DFT-PBE predicts that orthorhombic B5N2As3 (Imm2, No. 44) (pressurized to 8 GPa) has a mean atomic volume of 9.9 Å³ per atom.
MACE-MPA-0 (machine-learned potential) gives orthorhombic HZO (Cmmm, No. 65) an energy relative to the R-3m phase of -39.89 meV atom⁻¹.
DFT-PBE gives hexagonal In6CS (P-6m2, No. 187) a computed VBM–CBM gap of 0.00 eV.
TPSS predicts that hexagonal HfZrN2 (P-6m2, No. 187) (+0.8% (0001) biaxial strain) (remark: doubtful) has an average band velocity magnitude at E_F of 4.846 10⁵ m/s.